HSEsol run on NaAlSe2 (sodium aluminum selenide) in I-42d finished: calculated energy gap = 3.5 eV
vdW-DF2 run on V-Pd-Cu compound V3PdCu in I4mm, +3% biaxial strain in the (001) plane, other dimensions held finished: calculated energy gap = 0.0 eV
DFT-LDA run on Zn-Ni-Au compound Zn9Ni2Au in P4/mmm finished: calculated energy gap = 0.0 eV
GGA-PBEsol run on CeCo3B2 (cerium cobalt boride) in P6/mmm, +3% biaxial strain in the (0001) plane, other dimensions held finished: calculated energy gap = 0.0 eV [measured: unstrained CeCo3B2 (P6/mmm): band gap = 0 eV (a metal, no gap)]
LAK run on Al7Sb5As2 in R3m, at 3 GPa finished: calculated energy gap = 1.2 eV
GGA-PBEsol run on Ru-Cu-Al-Ga compound Ru2CuAl2Ga in I4/mmm finished: calculated energy gap = 0.0 eV
OFR2 run on SnV2S6 (tin vanadium sulfide) in C2/m, no spin finished: calculated energy gap = 0.0 eV
HSE06 hybrid DFT run on Sc4Mn2Fe2Si3Ge in Pm, +3% biaxial strain in the (010) plane, other dimensions held finished: calculated energy gap = 0.0 eV
DFT-LDA run on Al2Se3S2 in Cm, on the lattice of In2Se3S2 finished: calculated energy gap = 1.1 eV
HSE06 hybrid DFT run on GaAl3P3As in Pm finished: calculated energy gap = 2.0 eV
rSCAN run on Mo2Cr2C3 (molybdenum chromium carbide) in C2/m, +1.5% uniaxial strain along [010] finished: calculated energy gap = 0.0 eV
PBE0-1/3 run on Mo2Br7Cl in Cm finished: calculated energy gap = 1.7 eV
GGA-PBEsol run on TaNi7 in C2/m, spins ferromagnetic finished: calculated energy gap = 0.0 eV
rVV10 run on C9H14F6N2O4 in P21 finished: calculated energy gap = 4.8 eV
GGA-PBEsol run on Mg-Ir-Pt-Al compound Mg4IrPtAl2 in P-6m2, +1% biaxial strain in the (0001) plane finished: calculated energy gap = 0.0 eV
HSE06 hybrid DFT run on BaZnSi (barium zinc silicide) in P63/mmc finished: calculated energy gap = 0.0 eV
r2SCAN meta-GGA run on Cd4SnO5 in I4 finished: calculated energy gap = 1.3 eV
GGA-PBEsol run on Ga4AlSb2As3 in Imm2 finished: calculated energy gap = 0.2 eV
AM05 run on NaClF in I4/mmm finished: calculated energy gap = 2.0 eV
HSE06 hybrid DFT run on PbSe2 (lead selenide) in Pbcn finished: calculated energy gap = 0.6 eV
HSEsol run on CuAu-type NbIr, -1% uniaxial strain along [001] finished: calculated energy gap = 0.0 eV [measured: unstrained NbIr (phase not stated): band gap = 0 eV (a metal, no gap)]
HSE06@PBE run on Ga4Se3S in Cm, +0.75% shear strain between [010] and [100] finished: calculated energy gap = 1.9 eV
HSE06+D3 run on PbF4 (lead fluoride) in I-43m (remark: doubtful: two programs disagree under rev-vdW-DF2) finished: calculated energy gap = 2.6 eV
HSE06 hybrid DFT run on Tl-Al-Sn compound Tl3AlSn4 in Cmmm finished: calculated energy gap = 0.0 eV